First-principles data

bare, unpassivated (001) surface of the monoclinic polymorph of HfO<sub>2</sub>, surface Hf atom (bonded to 6 O, and to Cl of the adsorbate; 1.2 Å below the adsorbate-free surface's top heavy atom; one of 2 alike) beside reacted BCl3 (split into BCl2 (on Hf and O) and Cl (on Hf)), coverage = 0.95/nm2 / r2SCAN on r2SCAN+rVV10 geometries (remark: the surface is metastable, as it has a lower form; other products may be lower) / Hf Bader charge (ground state): 2.63 e / Bader charge on Hf in the core-hole state, including the charge of the hole: 2.77 e / range (max − min) of Hf 4f7/2 shifts over like atoms in the initial-state approximation: 0.13 eV
OH-terminated α-cristobalite SiO<sub>2</sub>(101) bearing 4.9 single Si–OH groups per square nanometer, Hf atom (in C12H34HfN4; bonded to 4 N, and to O of the surface) of reacted Hf(NEtMe)4 (turned into C12H34HfN4 (with H2 from the slab, on O)), coverage = 0.61/nm2 / r2SCAN on r2SCAN+rVV10 geometries (remark: other products may be lower) / Hf Bader charge (ground state): 2.42 e / Bader charge on Hf in the core-hole state, including the charge of the hole: 2.45 e / ΔN<sub>Bader</sub> of the adsorbate (core-hole state minus ground state, overestimates charge transfer): 0.20